## triclinic MgGaBSe2STe (P1)
PET-MAD-S 1.6 (machine-learned potential) results
formation energy: -0.66 eV/atom

## tetragonal Mn2PdFe9 (P4/mmm)
vdW-DF2 results
remark: doubtful: it includes the strain energy of another functional's geometry
formation energy: 0.17 eV/atom

## hexagonal ZnAl2B6 (P6/mmm)
r2SCAN meta-GGA results
formation energy: 0.05 eV/atom

## rhombohedral Hg3Zn2Se5 (R3m)
DFT-LDA results
remark: doubtful: it includes the strain energy of another functional's geometry
formation energy: -0.31 eV/atom

## tetragonal Rb2TlScCl6 (P4/mmm)
DFT (PBEsol) results
formation energy: -1.72 eV/atom

## orthorhombic PbSn2Se3 (Immm)
optPBE-vdW results
formation energy: -0.52 eV/atom

## orthorhombic SrAg2Pt (Cmcm)
r²SCAN+SOC results
remark: doubtful: it includes the strain energy of another functional's geometry
formation energy: -0.35 eV/atom

## triclinic C14H14Cl2N2OZn (P-1)
DFT-LDA results
remark: doubtful: it includes the strain energy of another functional's geometry
formation energy: -0.29 eV/atom

## tetragonal Ba2OsP2 (I4/mmm)
DFT (PBEsol) results
formation energy: -0.30 eV/atom

## MgRh4Al3 (Cmmm)
HSE06 hybrid DFT results
remark: doubtful: it includes the strain energy of another functional's geometry
formation energy: -1.26 eV/atom

## HfNbO4 (Pc)
WC results
remark: doubtful: it includes the strain energy of another functional's geometry
formation energy: -3.03 eV/atom

## CuGa4AlTe8 (P-42m)
DFT-LDA results
remark: doubtful: it includes the strain energy of another functional's geometry
formation energy: -0.24 eV/atom

## rhombohedral NbWS4 (R3m)
RPA@r²SCAN results
formation energy: -1.09 eV/atom

## orthorhombic ScHfAu4Si2 (Amm2)
vdW-DF3-opt2 results
formation energy: -0.48 eV/atom

## monoclinic Al2Si2S5O (Cm)
r2SCAN meta-GGA results
formation energy: -1.18 eV/atom

## cubic VMnFeSn (F-43m)
DFT (PBEsol) results
formation energy: -0.09 eV/atom